- silicon diselenide (SiSe₂) (space group Ibam), Al_Si: r²SCAN+rVV10, against HSE06's band edges (remark: relaxed again to a volume 8% smaller than its try's) acceptor transition level of the dopant relative to the valence-band maximum 0.64 eV, ionisation energy of the defect's deepest level with respect to the closer band edge 0.64 eV
- Al₅As₃S₃ (space group I2₁2₁2₁), Ge_As: r²SCAN+rVV10, against HSE06's band edges acceptor transition level of the dopant relative to the valence-band maximum 0.82 eV, ionisation energy of the defect's deepest level with respect to the closer band edge 0.82 eV